DFT results

We ran r²SCAN on monoclinic Au3Ag4Pt2 in #12 and found that its states at Fermi level with spin-orbit coupling is 0.34 per eV per atom. We ran r2SCAN+rVV10 on monoclinic Bi2Pd2Sr in #11 and found that its states at Fermi level with spin-orbit coupling is 0.44 per eV per atom.